Computed values

According to r²SCAN+rVV10, F/Mo(110) with 4.8 F atoms nm⁻² adsorbed on the originally clean surface (simulation cell with a 0.84 nm² cross-section parallel to the surface) (remark: from a provisional projection) has a mean F-Mo ICOHP (added F bonded to 3 Mo) of -1.85 eV and a mean F-Mo bond order ICOBI (added F bonded to 3 Mo) of 0.20.